HSE06 run on La substituting for Hf in a Mo(110)/monoclinic HfO2(010)/Mo(110) stack, 5.4 Å from the electrode's outer plane at interface 1, in the monoclinic HfO2, at a site bonded to 7 O, 9.4×10¹³ per cm² (remark: one site in one model; a hybrid's energy for a metal is a doubtful reference; not checked against measurements) finished: defect formation energy (DFE) at the electrode's E_F, w.r.t. La(dhcp) and Hf(hcp) = 0.93 eV
ωB97M-V//r²SCAN+rVV10 run on SiH2I2 on the unhydroxylated clean wz-ZnO(10-10) surface, coverage 0.75 per nm², intact (remark: not checked against measurements; at best metastable, as a reacted form is lower in r2SCAN+rVV10) finished: E_ads (negative for stable adsorption) = -1.07 eV
PBEsol run on clean (111) surface of iridium, band of the symmetric Ir-C stretch of CH bonded to two C and Ir (one mode per cell) at the reacting site after the step RuCp2 → Ru(C5H5)* + C5H5*, 1.0 nm² cell (remark: the product may have lower forms) finished: mean internuclear distance r of the bonds taking part in the stretch = 2.178 Å
ωB97M-V/SMD//B3LYP-D4 run on third transition state in the aqueous oxidation of the Si-Ge bond of SiH(OH)2-GeH3 (a cluster model of SiGe) by H2O2 with HF, 3 further explicit waters, etchant at 1 mol/L, its parts already together, multistep oxidation; at this point: Ge-O forms, Si-Ge breaks, O-O breaks and H transfer finished: Si(central)–Ge(leaving) Wiberg index = 0.65, IAO partial charge of the central Si = 1.38 e, IAO-derived partial atomic charge on the Ge being displaced = 0.12 e
BEEF-vdW on rev-vdW-DF2 geometries run on (111) face of bare platinum, ordered monolayer of the phosphonic acid C10H6F17O3P (R-PO(OH)2 → RPO3* + H2, R = 1H,1H,2H,2H-perfluorodecyl) (remark: this kind of calculation missed its lab check) finished: surface coverage that minimizes the energy per molecule (out of 2.5, 3 and 3.75) = 2.50 molecules/nm²
r²SCAN + one-dimensional multiphonon theory with HSE06 coupling run on beta-silicon nitride, C_Si, net spin 1 μB at charge +1 and 0 μB at charge 0 (remark: one vibration describes it poorly; one charge would lose its carrier to a band; from an extrapolated curve; such values missed their lab check badly, and real capture can be far faster) finished: direct multiphonon hole capture cross-section at 300 K, charge state 0 = 9.5e-23 cm²
rev-vdW-DF2 run on bare Au(111), ordered monolayer of the thiol C11H22S (R-SH → RS* + ½ H2, R = undec-10-enyl) (remark: this kind of calculation missed its lab check; without the metal adatoms that real thiolates bind; without the herringbone reconstruction) finished: surface coverage that minimizes the energy per molecule (out of 3.92, 4.58 and 5.49) = 4.58 molecules/nm²
r²SCAN+rVV10 run on initially bare monoclinic WO3 (001) surface at a HBr coverage of 0.9 nm⁻², 1.08 nm² cell finished: highest occupied energy level in the top half of the slab with respect to vacuum = -7.58 eV, E_CBM − E_vac for the slab's top half = -6.78 eV
PBEsol on rescaled r²SCAN geometries run on V2N in P-31m, O trapped at a vacancy of V, O next to 5 V and 2 N, including the vacancy's formation, O taken from H2O with release of H2, removed V referred to the pure element (remark: not checked against measurements) finished: energy of solution ΔE_sol (ZPE not included) = 2.22 eV, energy of dissolution (r2SCAN ZPVE included) = 2.02 eV
PBEsol on r²SCAN geometries run on hexagonal zirconium in #194, substitutional Co solute on the Zr site at the (0001) deformation fault (I2) (remark: not checked against measurements; a lower structure may be missing) finished: segregation energy at the site closest to the fault plane (negative = bound) = 0.117 eV, segregation energy at the lowest-energy site near the fault (negative = bound) = -0.134 eV
HSE06-D3(BJ)//r²SCAN+rVV10 run on hydroxylated rutile SnO2 (110) surface with terminal and bridging OH densities of 4.7 and 4.7 nm⁻² respectively, reaction O-H* + GaCl3 → O-GaCl2* + HCl (first ligand exchange), 1.29 nm² cell (remark: not checked against measurements; other bonds change too; sensitive to the slab's thickness) finished: adsorption energy of the reactant before it reacts (negative values mean binding) = -1.98 eV
r2SCAN run on rutile GeO2 in P42/mnm, Cd on Ge's site, charge -2 finished: 6-atom average of the O net atomic charge (Bader) at 2.1 Å from the defect center = -1.30 e, 2-atom average of the Ge net atomic charge (Bader) at 2.9 Å from the defect center = 2.61 e, 4-atom average of the O net atomic charge (Bader) at 3.3 Å from the defect center = -1.30 e, 3-atom average of the Ge net atomic charge (Bader) at 3.4 Å from the defect center = 2.58 e
ωB97M-V/SMD//B3LYP-D4 run on Si-O bond cleavage in Si(CH2CH2CF3)(OH)2-OSiH3 by HF2⁻ in water (cluster model of a low-k film or silane monolayer), 3 further explicit waters, etchant at 1 mol/L, associative path (remark: this method missed its lab check; the change with temperature is unreliable) finished: Δ‡G at 80 °C (greatest increase from the reactants or any preceding local minimum) = 63.2 kJ mol⁻¹, log10 of the Eyring rate constant per bond (s⁻¹) at 80 °C and 1 M etchant = 3.5
LDA run on vacancy-compensated Ga-doped ZrO2 in the antipolar Pbca structure, 6.25% Ga on cation sites, 1.56% V_O on O sites, clamped to the polar phase's (001) plane at -3% biaxial strain, in its own lowest orientation, one quasi-random Zr30Ga2O63 cell (remark: not checked against measurements) finished: short lattice constant of the pseudocubic cell = 4.857 Å, intermediate pseudocubic lattice parameter = 5.041 Å, longest pseudocubic lattice constant = 5.239 Å
PBE0-D3(BJ)//ωB97X-D3(BJ) run on gas-phase ligand exchange SiH2(CH3)2 + SiH4 → SiH3CH3 + SiH3CH3 (remark: not checked against measurements) finished: ΔH_rxn at 298 K = 2.1 kJ mol⁻¹
HSE06 run on rutile titanium dioxide, F_O, net spin 0 μB at charge +1 and 1 μB at charge 0 (remark: depends on the cell's size) finished: transition level ε(+1/0) measured from the VBM = 3.13 eV, donor ionization energy (+1/0) = 0.29 eV